Computed values

## β-Si3N4(0001) with a NH2 coverage of 6.0 nm⁻² and a NH coverage of 6.0 nm⁻², etch step (*N)2(*NH)Si(CF3) + H2O(g) → (*N)2Si(CF3)(OH) + *NH2 (H2O breaking the Si-N back bond (to *NH)), lateral cell area of 1.50 nm²
HSE06-D3(BJ)//r2SCAN+rVV10 results
remark: r2SCAN+rVV10 missed its lab check on barriers
intrinsic barrier from the adsorbed state: 2.28 eV
transition state energy with respect to the separated reactants: 1.82 eV
barrier for the reverse step, starting from an intermediate: 0.65 eV

## chlorine-covered germanium (001) 2×1 surface, reaction GeH2(g) + Cl* → GeH2Cl* (insertion in a surface bond) at a surface Ge atom, 2.56 nm² slab cell
r2SCAN+rVV10 results
remark: not checked against measurements; a barrierless path may exist; a lower path may exist
forward reaction barrier from the adsorbed state: 0.02 eV
ETS relative to separated reactants: -0.71 eV
reverse activation barrier Ea(rev): 1.67 eV
overall barrier height, largest energy difference between any state and a later, higher one: 0.02 eV

## OH-terminated 4H-SiC(0001) (one OH per surface Si atom), reaction O-H* + HfCl4 → O-HfCl3* + HCl, lateral cell area: 0.98 nm²
HSE06-D3(BJ)//r2SCAN+rVV10 results
remark: r2SCAN+rVV10 missed its lab check on barriers; an unconfirmed saddle; on the hexagonally stacked one of this polytype's two terraces
transition-state energy relative to the adsorbed state: 0.34 eV
ETS relative to the separated reactants: -0.93 eV

## Si(100)-(2×1), with one H on each dimer atom, reaction Si-H* + B2H6 → Si-B2H5* + H2 (ligand exchange on a hydrogen-ended surface), 1.18 nm² cell
HSE06-D3(BJ)//r2SCAN+rVV10 results
remark: not checked against measurements; other bonds change too
forward reaction barrier from the adsorbed state: 1.31 eV
ETS relative to separated reactants: 1.05 eV
activation energy of the reverse reaction starting from the adsorbed products: 1.17 eV
overall reaction barrier, maximum energy rise from any state to a subsequent state, including product desorption: 1.31 eV

## α-cristobalite SiO2(101) with 4.9 single silanols per nm², reaction O-H* + SiMe3(NMe2) + H2O → O-SiMe3* + HNMe2 + H2O (first ligand exchange), 1.63 nm² cell
r2SCAN+rVV10 results
remark: this method missed its lab check on barriers; a lower path may exist
reaction barrier starting from an intermediate, E_act: 0.58 eV
ETS relative to separated reactants: -1.18 eV
activation energy of the reverse reaction starting from the adsorbed products: 0.87 eV
overall reaction barrier, maximum energy rise from any state to a subsequent state, including product desorption: 1.05 eV

## otherwise clean Si0.5Ge0.5(001)-2×1, strained to the lattice of Si (−2.0%), reaction SiH2Cl* → SiH2* + Cl* (decomposition of an adsorbed fragment; the group's Cl moves to a surface Si atom that is three or more bonds from its site, and its Si atom bonds to a surface Ge atom that is two bonds from its site) at the two atoms of one dimer (Si-SiH2Cl and Si-Cl), 2.36 nm² cell
r2SCAN+rVV10 results
remark: this method missed its lab check on barriers; a state with two lone dangling bonds may have a lower, spin-polarized form; one random arrangement of the alloy; the reference surface relaxed to a lower form
E_act: 0.85 eV
reverse activation barrier Ea(rev): 1.07 eV

## bare TiN(100), reaction Ru(dmbd)(CO)3 → Ru(dmbd)(CO)2* + CO* (Ru(dmbd)(CO)3 = tricarbonyl(2,3-dimethylbutadiene)ruthenium) at a full inhibitor layer of acetic acid (bound by AcOH → C2H3O2* + ½ H2; 5.6 per nm²), 1.78 nm² cell
optB88-vdW//r2SCAN+rVV10 results
remark: not checked against measurements; from a constrained structure, not a true saddle; its electronic state is in doubt
transition-state energy relative to the adsorbed state: 3.35 eV

## hydroxylated m-ZrO2(-111) with 4.5 bridging OH/nm², reaction MoO2Br2 → MoO2Br* + Br*, lateral cell area: 1.33 nm²
optB88-vdW//r2SCAN+rVV10 results
remark: r2SCAN+rVV10 missed its lab check on barriers; an approximate top, which may be no true saddle; an unconfirmed saddle; includes a rearrangement of the surface; the adsorbed molecule has a nearly broken bond
transition-state energy relative to the adsorbed state: 0.03 eV

## clean (-111) facet of m-HfO2, etch step SOCl2(g) → Cl (on 1 Hf) + SOCl (on 2 Hf and 1 O) (SOCl2 breaking its S-Cl bond), lateral cell area of 1.31 nm²
r2SCAN+rVV10 results
remark: not checked against measurements; no saddle was found; the path starts from an adduct; the saddle covers only a later part of the step
energy barrier from the start of the reaction path: 0.00 eV